Simulation summary

formula; symmetry; system; theory; remark; result
diamond cubic Si; Fd-3m; S on Si's site next to Te on Si's site, charge +1, spin 1/2, about Cs symmetry, nucleus: Si with 1 S at 2.31 Å and 3 Si at 2.33 to 2.35 Å, with the most spin, mean of 2 alike; DD-PBE0 on HSE06 geometries; "probably depends on the cell's size; sensitive to the k-mesh; the isotropic part lacks core polarization"; "A_iso(²⁹Si) -23.2 MHz; axial component b of the ²⁹Si hyperfine tensor (A∥ = a + 2b) -8.46 MHz"
TaN; P-62m; Pd migration by the vacancy mechanism, on Ta's site, paired with a vacancy of Ta; r²SCAN; "this method missed its lab check; may not be converged with the cell's size"; Q at fixed vacancy concentration 3.64 eV
clean monoclinic ZrO2(-111); -; reaction Sn(NMe2)4 → Sn(NMe2)3* + NMe2* (dissociative adsorption), simulation cell of area 1.33 nm²; r²SCAN+rVV10; -; change in the cell's outward dipole with the products adsorbed, from the surface before the step 0.55 e Å
N_O near the a-HfO2/a-SiO2 interface; -; 1.3 Å deep in the a-HfO2 layer measured from interface 1, bonded to 3 Hf; HSE; one site in one model; "total spin magnetization in charge state +1 0.00 μ_B; distance from the N atom to its nearest bonded neighbor, O, in the +1 charge state 1.393 Å; net atomic charge on the N atom from IAO population analysis, charge state +1 -0.51 e"
(101)-oriented alpha-cristobalite SiO2 with 4.9 Q3 Si-OH surface sites per nm²; -; "band of the Ru-C stretch of CH bonded to two C and Ru (mixed with the skeletal bend at C bonded to three C and Ru; skeletal bend at Ru bonded to five C and two O; one mode per cell) at the reacting site after the step O-H* + Ru(EtCp)(dmpd) → O-Ru(dmpd)* + EtCpH (dmpd = 2,4-dimethylpentadienyl), simulation cell of 1.6 nm²"; GGA-PBEsol; "not checked against measurements; the product may have lower forms; rough, from few k-points"; IR intensity per cell summed over both in-plane directions 1.3 km/mol
hydroxylated α-Al2O3(0001) surface with 15.3 bridging OH groups per nm²; -; band of the O-H stretch of hydrogen-bonded OH bonded to three Al (one mode per cell) at the reacting site after the step O-SiMe3* + Al2Me6 → O-Al2Me5* + SiMe4 (earlier: SiMe3(NMe2) binds at O-H and loses NMe2 as HNMe2), simulation cell of 1.4 nm²; r²SCAN+rVV10; "such values missed their lab check in r2SCAN+rVV10; the product may have lower forms; rough for a hydrogen-bonded group"; anharmonic wavenumber ν̃_anh (Morse approximation) 2952 cm-1
single Ru adatom at an A step (with a square microfacet), with Mn in every third site of its edge, of Ru(0001); -; -; transition-state theory on PBEsol; "the same calculation in r2SCAN+rVV10 missed its lab check on barriers; a lower route may have been missed; the added element's arrangement is assumed"; "hop frequency per pathway on the terrace at 25 °C 0.86 s⁻¹; hop frequency per pathway on the terrace at 100 °C 290 s⁻¹; hop frequency per pathway on the terrace at 250 °C 230000 s⁻¹; hop frequency per pathway on the terrace at 400 °C 9e+06 s⁻¹"
the reactant complex of the gas-phase protolysis Al(OH)2F + H2O → Al(OH)3 + HF; -; singlet; PW6B95-D3(BJ)//ωB97X-D3(BJ); not checked against measurements; ΔH_298 with respect to the isolated reactants -98.1 kJ mol⁻¹
a-In-Ga-O (cation ratio In:Ga = 1:5); -; "O atom (bonded to 3 Ga; 3.26 Å from the defect) at interstitial H (charge +1; as a hydroxyl; nearest metals Ga at 2.3 Å, Ga at 2.6 Å, Ga at 2.8 Å, Ga at 2.8 Å and Ga at 2.8 Å)"; LAK on r²SCAN geometries; "such values missed their lab check; a learned potential made the glass"; ¹⁷O NMR quadrupolar coupling parameter C_Q 5.59 MHz
Si30B8O72 model of borosilicate glass with four B for every 15 Si; -; reaction B-O + HCl → B-Cl + H-O of one molecule with one B-O bond, at a representative 1.36 Å B–O bond, attacked B coordinated by 3 O, leaving O by 1 B and 1 Si, B–O–Si angle 143°; r²SCAN+rVV10; "not checked against measurements; the glass is a bond-switching model"; reactant complex energy with respect to the isolated molecule and the empty glass -0.13 eV
hydroxylated anatase TiO2(001) (4.7 terminal OH nm⁻²); -; reaction O-H* + AlCl3 → O-AlCl2* + HCl (first ligand exchange), surface supercell of 1.28 nm²; rev-vdW-DF2//r²SCAN+rVV10; r2SCAN+rVV10 missed its lab check on barriers; "kinetic barrier, largest minimum-to-TS energy rise 0.91 eV; apparent activation energy (TS relative to the separated reactants) -1.09 eV; reverse barrier from an intermediate 0.62 eV"
O vacancy in the interfacial region between an amorphous Al2O3 film and the ZnO(11-20) substrate; -; 4.2 Å deep in the a-Al2O3 layer measured from interface 1, bonded to 3 Al; HSE; "one site in one model; a lower structure may be missing; this method missed its lab check"; effective correlation energy U_eff at charge state +1 -1.66 eV
Cl-terminated Si0.5Ge0.5(100)-(2×1) (one Cl per dimer atom); -; "surface Ge atom (bonded to 3 Si, and to N of the adsorbate; 2.1 Å below the adsorbate-free surface's top heavy atom) beside intact adsorbed pyridine, at a coverage of 0.82/nm²"; PBEsol ΔSCF on r²SCAN+rVV10 geometries; "one random arrangement of the alloy; a 3p hole stands in for the 3d one; a bond of the surface opens"; "binding energy E_b of the germanium 3d5/2 level with respect to the vacuum level of the surface without adsorbates (calibrated to one measured line) 35.65 eV; Ge 3d5/2 binding energy shift relative to the substrate peak 0.69 eV"
Rh(C5H7O2)(CO)2 adsorbed on Rh(111) with 11.4 preadsorbed Al per nm²; -; 1.57 nm² cell, acac: acetylacetonate; RPBE//rev-vdW-DF2; "the same calculation in rev-vdW-DF2 missed its lab check on clean surfaces; the surface itself rearranges; a bond is so stretched that an adsorbate may be little more than its pieces; it may split as it lands; the layer has a lower arrangement that the search missed; the search may have missed a lower arrangement of the layer; it binds differently on the clean surface"; shift in adsorption energy vs. the clean surface (positive if weaker) -1.66 eV
tetragonal SrTiO3(001) with SrO termination, initially bare, after exchange of 2.5 O/nm², each for 2 Cl; -; cell area 1.21 nm²; r²SCAN+rVV10; a rebuilt layer, which a real surface needn't reach; surface-modification-induced change in vacuum level relative to the electrostatic potential at the slab center 2.93 eV
S-doped wurtzite Zn0.67Mg0.33O (8.33% anion substitution); -; zero stress, one Zn32Mg16O44S4 special quasirandom structure (SQS), single-domain; GGA-PBEsol; not checked against measurements; "stiffness matrix element C11 186 GPa; stiffness matrix element C12 106 GPa; stiffness matrix element C13 95 GPa; stiffness matrix element C33 184 GPa; stiffness matrix element C44 39 GPa"
rutile SnO2; P42/mnm; Co on Sn's site, in its lowest form at each charge; HSE; not checked against measurements; "charge-state -1 relaxation volume, Fermi level pinned to the valence band edge -3.8 Å3; V_rel (q = -1, E_F = CBM) -12.6 Å3"
bare (110)-oriented Mo; -; "band of the antisymmetric deformation of CH3 bonded to three Mo (the higher in wavenumber of 2 such; one mode per cell) at the reacting site after the step InMe3 → InMe2* + Me*, simulation cell of 1.1 nm²"; rev-vdW-DF2; "not checked against measurements; the product may have lower forms"; integrated IR absorption intensity per cell, polarised along the surface normal 0.3 km/mol
Ta_Ti-doped TiO2 anatase (I41/amd) at 1.56% Ti-site occupancy (4.6×10^20 cm^-3); -; neutral dopants in a periodic supercell, undoped r2SCAN lattice parameters, without SOC; r²SCAN; not checked against measurements; "Fermi energy measured from the bottom of the conduction band for rigid filling of the undoped host bands with as many electrons 0.213 eV; Fermi-level DOS of the undoped crystal in the rigid-band approximation (RBA) at the same electron density n 3.6e+21 per eV per cm³"
beta-Si3N4; P63/m; interstitial H next to interstitial H, net spin 1 μB at charge -1 and 0 μB at charge -2, in a metastable form at charge -1; DD-r²SCAN + one-dimensional multiphonon theory with HSE06 coupling; "one charge is never the lowest (negative U); the pair isn't bound at some charges; such values missed their lab check badly, and real capture can be far faster"; direct multiphonon electron capture cross-section at 300 K, charge state -1 7.8e-22 cm²
gas-phase ligand exchange Rh(Me-amd)(CO)2 + SiH3N(CH3)2 → Rh(N(CH3)2)(CO)2 + SiH3N(C(CH3)(NCH3))(CH3); -; Me-amd: N,N'-dimethylacetamidinate; ωB97M-V//ωB97X-D3(BJ); not checked against measurements; "ΔH of reaction at 298 K 116.9 kJ mol⁻¹; ΔG_rxn (100 °C, 1 bar) 115.2 kJ mol⁻¹; ΔG_rxn (200 °C, 1 bar) 114.7 kJ mol⁻¹; ΔG_rxn (300 °C, 1 bar) 114.2 kJ mol⁻¹; ΔG_rxn (400 °C, 1 bar) 113.7 kJ mol⁻¹"
rearranged form of bare C54-TiSi2(001), after adsorbing 3.8 Br per nm²; -; cell area 1.57 nm²; r²SCAN+rVV10; "a rebuilt layer, which a real surface needn't reach; from a provisional projection"; "pre-modification mean ICOHP of intact back-bonds to Si and Ti at surface Ti sites that receive 1 added Br -1.93 eV; mean back-bond ICOHP after the modification step for surface titanium bearing 1 added Br (intact bonds to silicon and titanium only) -1.63 eV"
V on Ti's site in amorphous Ru50Ti50; -; mean over sites; r²SCAN; a learned potential made the glass; "Bader charge of V 0.94 e; Bader volume of V 10.3 Å3; V magnetic moment 0 μ_B; d_NN of V 2.42 Å"
oxygen vacancy (V_O) in the vicinity of the HfO2/Ge(001) interface; -; 0.4 Å into the amorphous HfO2 from interface 1, the upper (001) face of Ge against HfO2, at a site bonded to 2 Ge + 1 Hf; HSE; "one site in one model; a nearby site is lower; a lower state of another sort isn't counted; includes a wider rearrangement of the stack; the carrier is trapped on other atoms nearby; a lower structure may be missing; a broken-symmetry spin state; this method missed its lab check"; effective correlation energy U_eff at charge state +1 -0.10 eV